Calculated properties

We ran a collision-limit estimate on ωB97M(2)//PBE0-D3(BJ) on the gas-phase reaction MoCl → Mo + Cl (remark: not checked against measurements) and found that its log10 of the upper limit to the high-pressure-limit rate constant (s⁻¹) at 200 °C is -26.6, its log10 of the upper limit to the high-pressure-limit rate constant (s⁻¹) at 300 °C is -19.4 and its log10 of the upper limit to the high-pressure-limit rate constant (s⁻¹) at 400 °C is -14.4.

We ran RPBE//rev-vdW-DF2 on dissociation of adsorbed CH₂CO into adsorbed CH₂C and an adsorbed O atom on Si-terminated IrSi(011) (axes b < a < c) and found that its reaction barrier measured from the adsorbed reactant is 1.44 eV and its E_TS relative to the gas-phase reactant is 0.20 eV.

When a surface Ti atom (bonded to 5 O, and to N of the adsorbate; 1.4 Å below the adsorbate-free surface's top heavy atom) beside reacted Hf(NMe2)4 (turned into C8H25HfN4 (with H from the slab, on O and Ti)) on hydroxylated anatase TiO₂(001) at a terminal OH coverage of 4.7 nm⁻² (surface concentration Γ = 0.78 nm⁻²) is calculated with HSE06 ΔSCF on r2SCAN+rVV10 geometries (remark: its lab check passed, but had no case like this; the real surface's full reconstruction is left out; other products may be lower; less sure, as electrons probably drifted into a level that the hole pulls down; less sure for a transition metal in a compound), the titanium 2p3/2 core-electron binding energy shift (ΔCEBE) from the same level in the substrate is -0.47 eV.

When the reaction MoCl5 → MoCl4* + Cl* at a full inhibitor layer of aniline (bound by aniline → C6H6N* + ½ H2; 2.0 per nm²), less one molecule per cell, on clean Co(0001) surface (1.47 nm² surface unit cell) is calculated with r2SCAN+rVV10 (remark: not checked against measurements; an unconfirmed saddle), the transition-state level, with the zero of energy at the separated reactants is -4.80 eV and the barrier height measured from the adsorbed state is 0.30 eV.